Crystal & Space group & System & Functional & Remark & Result \\
\hline
bromellite (beryllia) & - & vacancy on the Be sublattice (V$_{\mathrm{Be}}$), in its lowest form at each charge & DFT-HSE06 & not checked against measurements & lowest principal value of the elastic dipole (positive if it expands the crystal) (charge 0) 2.0 eV; middle principal value of the elastic dipole (positive if it expands the crystal) (charge 0) 2.9 eV; highest principal value of the elastic dipole (positive if it expands the crystal) (charge 0) 6.9 eV \\
α-Al2O3 & R-3c & C on Al's site next to Y on Al's site, charge +1, C1 symmetry, local vibrational mode: the 3rd highest of 3, mostly of atoms other than the defect's C & RPBE at r²SCAN's lattice & its lab check passed, but had no case like this & harmonic wavenumber 1038 cm-1 \\
gaseous InMe2⁺ & - & singlet, cation of: dimethylindium & ωB97X-D3(BJ) & - & zero-point energy 1.965 eV \\
added nitrogen atom in amorphous WSi$_2$ & - & mean over cells, without zero-point energy & RPBE on rescaled r²SCAN geometries & not checked against measurements; a learned potential made the glass & solution energy at the most stable site (per atom, from N2 gas) -0.31 eV \\